r²SCAN+rVV10 run on tetragonal BaB2S (space group P4/mmm, no. 123) finished: shear elastic modulus = 45 GPa, E-modulus = 112 GPa
DFT (r2SCAN) run on tetragonal MgGa2Te4 (space group I-4, no. 82), (101) slab finished: E_surf = 0.43 J m⁻²